## Ir2Cu3Al3 (space group P3m1), (11-20) surface, 8.3 Å film
DFT-r2SCAN results
mean nearest-neighbour distance: 2.442 Å
film thickness measured between the outermost atomic centers: 6.329 Å
minimum atomic pair distance r_min: 2.357 Å

## intermetallic BaSr₂Ca₃ (space group P4/mmm), (1 1 0) facet, thickness t = 13.0 Å
DFT-r2SCAN results
mean nearest-neighbour distance: 3.978 Å
minimum atomic pair distance r_min: 3.935 Å

## iron cobalt nickel silicide Fe₂Co₅Ni₂Si (space group P4/mmm), (1 1 0) facet, thickness t = 6.9 Å
DFT-PBEsol results
mean nearest-neighbour distance: 2.348 Å
film thickness measured between the outermost atomic centers: 6.088 Å
minimum atomic pair distance r_min: 2.245 Å

## intermetallic MoRuAl₄ (space group Cmmm), (1 0 0) facet, thickness t = 9.0 Å
DFT-r2SCAN results
mean nearest-neighbour distance: 2.600 Å
film thickness measured between the outermost atomic centers: 6.976 Å
minimum atomic pair distance r_min: 2.509 Å